Simulation summary

Task: estimate the r2SCAN result for substitutional N at the O site in amorphous InGaZnO4 (charge -1, as a nitride ion, with N bonded to Zn at 1.89 Å, In at 2.00 Å, In at 2.04 Å) (remark: a learned potential made the glass; in a larger cell the conduction band may take its electrons).
Answer: highest harmonic wavenumber of the defect's atoms, with the host held 743 cm-1 and Bader charge of that N -1.47 e

Task: estimate the r2SCAN result for F on O's site in amorphous Ga-Zn oxide (Ga:Zn = 1:1) (charge -1, as a fluoride ion, with two electrons trapped near it, with F bonded to Ga at 2.03 Å, Zn at 2.12 Å, Zn at 2.19 Å, Zn at 2.41 Å) (remark: a learned potential made the glass; in a larger cell the conduction band may take its electrons).
Answer: highest harmonic wavenumber of the defect's atoms, with the host held 325 cm-1 and Bader charge of that F -0.81 e

Task: estimate the r2SCAN result for interstitial fluorine in amorphous indium gallium zinc oxide (In:Ga:Zn = 2:1:2) (charge -1, as a fluoride ion, with F bonded to In at 2.12 Å, Zn at 2.39 Å, In at 2.48 Å) (remark: a learned potential made the glass).
Answer: highest harmonic wavenumber of the defect's atoms, with the host held 385 cm-1 and Bader charge of that F -0.81 e

Q: What does r2SCAN give for interstitial fluorine in amorphous indium gallium zinc oxide (In:Ga:Zn = 1:4:1) (charge -1, as a fluoride ion, with F bonded to Ga at 1.94 Å, In at 2.32 Å) (remark: a learned potential made the glass)?
A: The highest harmonic wavenumber of the defect's atoms, with the host held is 398 cm-1 and the Bader charge of that F is -0.81 e.